* TaPdS2 (R-3m): HSE06 formation energy -0.85 eV/atom
* ZnSnAsSb (No. 160): HSE06 (remark: doubtful: it includes the strain energy of another functional's geometry) formation energy -0.16 eV/atom
* HfTaNbC$_2$ (No. 44), -2% biaxial strain in the (001) plane: HSE06 volume 13.3 Å³/atom
* KZnHgGaSe4 (I-4): MACE-MPA-0 (machine-learned potential) volume 29.8 Å³/atom